Calculated properties

When vanadium incorporated on the Ta sublattice (site 2 of 2) in 4Hb-TaSe2 (space group P63/mmc, No. 194) (with 25% vanadium) is calculated with rVV10, the average DOS within approximately ±0.4 eV of the Fermi level is 0.545 states/eV per atom and the largest on-site spin moment is 0.877 Bohr magnetons.